DFT results

Q: What does r²SCAN on r²SCAN+rVV10 geometries give for a free-standing (101) film of 6 cation layers cut from tetragonal (P42/nmc) Hf0.5Zr0.5O2 (indexed on a 3.6 × 3.6 × 5.2 Å cell, Hf and Zr in alternate planes, bare, doped with 2 In for Hf and 1 O vacancy per 45 Å² cell, dopants in the middle layers) (remark: not checked against measurements; the doped film is only metastable; includes a rearrangement of a face)?
A: The solution energy per In, taking up bixbyite In₂O₃ and giving off monoclinic HfO₂ is 0.528 eV per In and the absolute value of the change in the vacuum potential jump on dopant incorporation is 0.33 eV.